Calculated properties

Within r2SCAN, Sr5CaGeO8 (space group Immm) is found to have a mean nearest-neighbour (NN) distance of strontium for a coordination number of 6 of 2.523 Å. Within r2SCAN, ordered Ba0.2Sr0.8O (space group C2/m) is found to have a mean nearest-neighbour (NN) distance of strontium for a coordination number of 6 of 2.601 Å.